Computed values

[PBEsol] a 6-atom Ir cluster on bare TiN(111), ending in Ti, lowest form found, unreacted with the surface (remark: the same calculation in r2SCAN+rVV10 missed its lab check; includes a change of the slab's own moment; a larger cell may hold a lower, longer shape; the program warned about an electronic state; the slab's magnetism may be an artefact): cluster binding energy per atom vs. separated adatoms on the surface (positive = bound) = 0.05 eV, detachment energy of one atom to an isolated adatom = 0.01 eV
[r2SCAN+rVV10//rev-vdW-DF2] reaction HCl* → Cl* + H* on Si-terminated tetragonal MoSi2(112) precovered with 8.1 Cl per nm², surface cell area 1.24 nm² (remark: not checked against measurements; the surface itself rearranges; the layer rearranges into a lower form than its reference; the layer has a lower arrangement that the search missed; may include a further rebuilding of the surface): Δ_rE for separately adsorbed species = -0.42 eV
[ωB97M-V/C-PCM//B3LYP-D4] Si–O bond cleavage in Si(OH)₃-OSi(OH)₃ (SiO₂ cluster model) by HF with H₃PO₄ in aqueous solution, microsolvated by 3 additional H2O, c(preassociated etchant) = 1 mol/L, associative path (remark: this method missed its lab check): Gibbs free energy of the reactant complex relative to the separated reactants at 25 °C = 27.3 kJ/mol, Gibbs energy of activation for TS1 measured from the separated reactants (Si-F formation and H transfer, 25 °C) = 64.8 kJ/mol, ΔG of the first intermediate (adduct) vs. separated reactants at 25 °C = 42.9 kJ/mol, relative Gibbs energy of the adduct INT2 (25 °C, separated reactants as zero) = 31.4 kJ/mol, free energy at 25 °C of the third activated complex (cleavage of the Si-O bond) with the separated reactants taken as zero = 37.0 kJ/mol, Gibbs free energy of the product complex relative to the separated reactants at 25 °C = 5.7 kJ/mol
[r2SCAN+rVV10] lanthanum-doped wurtzite AlN (33.3% of cation sites), (0001) epitaxial film, 0% biaxial strain, alloy modeled by one Al₃₂La₁₆N₄₈ SQS: effective CN of Al = 3.9, mean bond distance of Al to its bonded neighbours = 1.930 angstrom, effective CN of La = 4.0, mean bond distance of La to its bonded neighbours = 2.372 angstrom, effective CN of N = 3.0, mean bond distance of N to its bonded neighbours = 1.955 angstrom
[r2SCAN] α-quartz SiO₂ (P3₂21), Fe dopant on a Si site, net spin moment: 3 μB for charge +1, 4 μB for charge 0 (remark: this method missed its lab check): ε(0/1+) − E_v = 0.38 eV, E_c − ε(0/1+) = 6.23 eV
[r2SCAN-D4//ωB97X-D3(BJ)] gaseous Si(SiH3)Cl2, name: dichloro(silyl)silicon: adiabatic ionization energy (AIE) = 7.39 eV
[r2SCAN+rVV10] scandium-doped Hf₀.₅Zr₀.₅O₂, monoclinic P21/c polymorph, 6.25% cation-site substitution, 1.56% of O sites vacant as compensation, epitaxial constraint: polar phase (001), biaxial strain +1%, orientation of lowest energy for this phase, 1 SQS, Hf₁₅Zr₁₅Sc₂O₆₃ (remark: not checked against measurements): relative energy with respect to the ferroelectric Pca2_1 film = -37.2 meV per formula unit
[r2SCAN+rVV10] acetylacetone (enol) adsorbed on bare monoclinic HfO2(001), coverage 0.95 per nm², reacted: split into C5H7O2 (on Hf) and H (on O), 1 O-H bond opened (remark: the surface is metastable, as it has a lower form; other products may be lower): reactive adsorption energy from the gas (negative if exothermic) = -4.17 eV
[PBE0-D3(BJ)] gas-phase reaction SbH2(OEt) → SbH3 + MeCHO (remark: not checked against measurements): H_TS − H_reactants at 298 K, single step = 212.8 kJ/mol, Δ‡S (one step, 298 K, 1 bar) = -1 J/(mol K)
[ωB97M-V//r2SCAN+rVV10] AlN(0001) with 3/4 ML NH₂ and 1/4 ML NH₃ on the top-layer Al atoms, trichloro(cyclopentadienyl)hafnium adsorbed, 1.00 nm² supercell (remark: not checked against measurements; the polar slab has an unscreened field): adsorption energy of the intact molecule, negative when bound = -0.75 eV
[r2SCAN+rVV10] otherwise clean Si(001)-2×1, band of the Si-H stretch of SiH bonded to three Si (one mode per cell) at the reacting site before the step H* + Cl* → HCl(g) (at neighbouring atoms of two dimers in one row (Si-H and Ge-Cl)), 2.4 nm² cell: ν̃_harm = 2177 cm⁻¹, anharmonic frequency (Morse estimate) = 2097 cm⁻¹, ν̃_harm with H replaced by ²H = 1566 cm⁻¹
[r2SCAN with HSE06 band edges] B-Ta₂O₅, Sb dopant on a Ta site, using elemental reference phases for the atomic chemical potentials (remark: not checked against measurements): formation energy (E_F = E_g/2) = 5.72 eV, most stable charge state with the Fermi level at midgap = 0.00 e
[ωB97M-V/C-PCM//B3LYP-D4] aqueous cleavage of the Sn-O bond of Sn(OH)3-OIn(OH)2(H2O) (a cluster model of an oxide of In, Ga, Zn or Sn, such as IGZO or ITO) by oxalic acid, 3 additional explicit water molecules, 1 M etchant, pathway in which the metal first binds the incoming group (remark: this method missed its lab check; the metal has fewer neighbors than in many solids, so may react far more easily than its film; the metal may hold too few waters; ωB97M-V's barriers on metals are below measured ones; forms with a further bridge, which can be much lower, were left out): Gibbs energy of activation at 25 °C taken as the largest increase from the reactants or any preceding minimum = 74.9 kJ/mol, log10 of the pseudo-first-order Eyring rate constant per bond in s⁻¹ at 25 °C and 1 mol/L etchant = -0.3
[a collision-limit estimate on CCSD(T)//PBE0-D3(BJ)] gas-phase reaction Te(SiMe3)Cl → TeCl + SiMe3 (remark: not checked against measurements; spin-orbit coupling is treated only roughly): upper limit of log10 k∞ (k∞ in s⁻¹) at 200 °C = -12.7, upper limit of log10 k∞ (k∞ in s⁻¹) at 300 °C = -7.4, upper limit of log10 k∞ (k∞ in s⁻¹) at 400 °C = -3.6
[HSE06] InGaZnO₄ (P2/m), Cr dopant on a Ga site, Ga and Zn ordered in rows, charge +2, spin 1/2, about Cs symmetry, nucleus: In with 6 O at 2.13 to 2.27 Å, 3.61 Å from the atom with the most spin, mean of 2 alike: spin-up minus spin-down electron count in the atom's Voronoi cell = 0.003 electrons, local s-channel spin population (PAW-sphere projection) = 0.001 electrons, PAW-sphere p spin population of the atom = 0.002 electrons, integrated d spin density inside the atomic PAW sphere = 0.001 electrons
[r2SCAN] H at the coincidence interface of Mo(110) with N-terminated TiN(111), most stable interstitial site, one solute atom per 0.98 nm², matched at 14:13 surface cells, rotated by 0.8°, TiN strained by 0.2% and -2.7% (remark: not checked against measurements; an idealized interface, with no sites tried inside the TiN): ΔE_seg from a bulk Mo interstitial site (negative = attractive) = -0.75 eV
[PBEsol on r2SCAN+rVV10 geometries] a shorted capacitor of wurtzite Al0.75Sc0.25N (0001) between Cr(111) electrodes, 8 cation planes thick, ordered alloy with zigzag chains of the rarer cation, bcc Cr strained to fit the film, abrupt single-domain model (remark: the same calculation in r2SCAN+rVV10 missed its lab check; the electrode is strained by up to 7.1%; an electrode reconstructed; sensitive to spin; includes any change in the interface's bonding): change in electron Schottky barrier height on polarization reversal (P away from minus toward the electrode) = -0.05 eV
[ωB97M-V//ωB97X-D3(BJ)] WF₂⁺ + S dissociation pathway of isolated WSF₂⁺ (remark: not checked against measurements): reaction energy for dissociation at 0 K = 5.02 eV
[transition-state theory on optB88-vdW//r2SCAN+rVV10] amorphous Al2O3 with 7.2 OH per nm², MoO2Cl2 adsorbed on a full inhibitor layer of tris(dimethylamino)(methyl)silane (bound by SiMe(NMe2)3 + H* → SiC5H15N2* + C2H7N; 1.8 per nm²), less one molecule per cell,, 1.11 nm² cell, gas at 10 Pa (remark: not checked against measurements; one patch of a glass that a learned potential made; the slab has a lower form; with estimated vibrations): base-10 logarithm of the equilibrium fractional coverage of the intact adsorbate at 400 °C, without reactions = -2.9
[r2SCAN+rVV10] Ba-doped polar orthorhombic Hf₀.₅Zr₀.₅O₂ (Pca2₁) with Ba on 3.12% of cation sites and charge-compensating vacancies on 1.56% of O sites, (001) epitaxial film, -1% biaxial strain, alloy modeled by one Zr₁₆Hf₁₅BaO₆₃ SQS: effective CN of O = 3.3, mean bond distance of O to its bonded neighbours = 2.129 angstrom
[PBEsol] CaPd₅ (P6/mmm), r2SCAN lattice parameters and atomic positions: average Fermi velocity = 4.63 ×10⁵ m/s
[r2SCAN with HSE06 band edges] 4H-SiC (P63mc), Sn on C's site, on the 2b site with 4 Si neighbours at a mean 1.88 Å (remark: a charge may not be stable; an unsure finite-size correction; the host's gap may be too narrow): ε(2+/3+) − E_v = 0.28 eV, E_c − ε(2+/3+) = 2.86 eV
[ωB97M-V//ωB97X-D3(BJ)] splitting of Sn(OH)₂⁺ in vacuum into neutral Sn(OH) and the OH cation (remark: not checked against measurements): reaction energy for dissociation at 0 K = 7.59 eV
[transition-state theory on r2SCAN+rVV10] clean Mo(110) surface, reaction Hf(MeCp)2Me(OMe) → Hf(MeCp)2(OMe)* + Me* (Hf(MeCp)2Me(OMe) = methoxo(methyl)bis(methylcyclopentadienyl)hafnium), 1.12 nm² surface unit cell, gas-phase pressure of 10 Pa (remark: this method missed its lab check on sticking probabilities; crowded by its periodic images; the adsorbed molecule has a nearly broken bond; with estimated vibrations): Arrhenius activation energy E_a with the adsorbed state as initial state, T = 250 °C = 0.98 eV, log10(A / s⁻¹) for the reaction from the adsorbed state at 250 °C = 12.5, log10 of the first-order rate constant for reaction of the adsorbed species, in s⁻¹, at 250 °C = 3.0